[r²SCAN+rVV10] amorphous silicon yttrium magnesium aluminum oxynitride (Si0.52Y0.21Mg0.17Al0.1O1.218N0.305) (remark: a learned potential made the glass): harmonic cV at 100 K = 0.223 kJ/(kg K), harmonic cV at 150 K = 0.361 kJ/(kg K), harmonic cV at 200 K = 0.474 kJ/(kg K), harmonic cV at 250 K = 0.566 kJ/(kg K), harmonic cV at 300 K = 0.639 kJ/(kg K), harmonic cV at 400 K = 0.745 kJ/(kg K)
[r²SCAN+rVV10] a-B0.69Ca0.21Si0.1Ox (remark: a learned potential made the glass): harmonic cV at 500 K = 1.09 kJ/(kg K), harmonic cV at 600 K = 1.17 kJ/(kg K)
[r²SCAN+rVV10] a-HfSiOx (Hf:Si = 68:32) (remark: a learned potential made the glass): harmonic cV at 500 K = 0.395 kJ/(kg K), harmonic cV at 600 K = 0.412 kJ/(kg K)
[r2SCAN] amorphous Co0.84Nb0.16 alloy (remark: a learned potential made the glass; some cells are partly ordered): harmonic cV at 100 K = 0.223 kJ/(kg K), harmonic cV at 150 K = 0.295 kJ/(kg K), harmonic cV at 200 K = 0.330 kJ/(kg K), harmonic cV at 250 K = 0.349 kJ/(kg K), harmonic cV at 300 K = 0.360 kJ/(kg K), harmonic cV at 400 K = 0.372 kJ/(kg K)
[r²SCAN+rVV10] amorphous silicon-carbon-nitrogen (64 at.% Si, 26 at.% C and 10 at.% N, 2.417 g/cm3) (remark: a learned potential made the glass): harmonic cV at 100 K = 0.220 kJ/(kg K), harmonic cV at 150 K = 0.392 kJ/(kg K), harmonic cV at 200 K = 0.537 kJ/(kg K), harmonic cV at 250 K = 0.652 kJ/(kg K), harmonic cV at 300 K = 0.741 kJ/(kg K), harmonic cV at 400 K = 0.863 kJ/(kg K)
[r2SCAN] amorphous Co0.75Zr0.2P0.05 alloy (remark: a learned potential made the glass; some cells are partly ordered): harmonic cV at 100 K = 0.231 kJ/(kg K), harmonic cV at 150 K = 0.300 kJ/(kg K), harmonic cV at 200 K = 0.334 kJ/(kg K), harmonic cV at 250 K = 0.353 kJ/(kg K), harmonic cV at 300 K = 0.363 kJ/(kg K), harmonic cV at 400 K = 0.374 kJ/(kg K)
[r²SCAN+rVV10] amorphous In61Si21Ga11W7 oxide (remark: a learned potential made the glass): harmonic cV at 500 K = 0.478 kJ/(kg K), harmonic cV at 600 K = 0.496 kJ/(kg K)
[r²SCAN+rVV10] a-Sb0.56S0.36Ge0.08 (remark: a learned potential made the glass): harmonic cV at 100 K = 0.201 kJ/(kg K), harmonic cV at 150 K = 0.239 kJ/(kg K), harmonic cV at 200 K = 0.258 kJ/(kg K), harmonic cV at 250 K = 0.269 kJ/(kg K), harmonic cV at 300 K = 0.275 kJ/(kg K), harmonic cV at 400 K = 0.282 kJ/(kg K)
[r²SCAN+rVV10] a-Zn0.5Ge0.26Si0.24Ox (remark: a learned potential made the glass): harmonic cV at 500 K = 0.652 kJ/(kg K), harmonic cV at 600 K = 0.680 kJ/(kg K)
[r²SCAN+rVV10] a-Sn0.52Ga0.29Mg0.19Ox (remark: a learned potential made the glass): harmonic cV at 500 K = 0.521 kJ/(kg K), harmonic cV at 600 K = 0.539 kJ/(kg K)
[r²SCAN+rVV10] a-As0.44Se0.33Ge0.16P0.07 (remark: a learned potential made the glass): harmonic cV at 100 K = 0.222 kJ/(kg K), harmonic cV at 150 K = 0.273 kJ/(kg K), harmonic cV at 200 K = 0.299 kJ/(kg K), harmonic cV at 250 K = 0.313 kJ/(kg K), harmonic cV at 300 K = 0.321 kJ/(kg K), harmonic cV at 400 K = 0.330 kJ/(kg K)
[r²SCAN+rVV10] amorphous Ge37Te63 (remark: a learned potential made the glass): harmonic cV at 100 K = 0.184 kJ/(kg K), harmonic cV at 150 K = 0.208 kJ/(kg K), harmonic cV at 200 K = 0.218 kJ/(kg K), harmonic cV at 250 K = 0.223 kJ/(kg K), harmonic cV at 300 K = 0.226 kJ/(kg K), harmonic cV at 400 K = 0.229 kJ/(kg K)
[r²SCAN+rVV10] amorphous aluminum yttrium oxynitride (Al0.53Y0.47O0.83N0.447) (remark: a learned potential made the glass): harmonic cV at 500 K = 0.654 kJ/(kg K), harmonic cV at 600 K = 0.681 kJ/(kg K)
[r²SCAN+rVV10] a-Sb0.5Se0.39As0.11 (remark: a learned potential made the glass): harmonic cV at 500 K = 0.247 kJ/(kg K), harmonic cV at 600 K = 0.248 kJ/(kg K)
[r²SCAN+rVV10] a-ZrTiOx (Zr:Ti = 64:36) (remark: a learned potential made the glass): harmonic cV at 100 K = 0.191 kJ/(kg K), harmonic cV at 150 K = 0.309 kJ/(kg K), harmonic cV at 200 K = 0.401 kJ/(kg K), harmonic cV at 250 K = 0.469 kJ/(kg K), harmonic cV at 300 K = 0.519 kJ/(kg K), harmonic cV at 400 K = 0.582 kJ/(kg K)
[r²SCAN+rVV10] amorphous In41Si24Ga22Sn13 oxide (remark: a learned potential made the glass): harmonic cV at 100 K = 0.185 kJ/(kg K), harmonic cV at 150 K = 0.271 kJ/(kg K), harmonic cV at 200 K = 0.338 kJ/(kg K), harmonic cV at 250 K = 0.391 kJ/(kg K), harmonic cV at 300 K = 0.431 kJ/(kg K), harmonic cV at 400 K = 0.486 kJ/(kg K)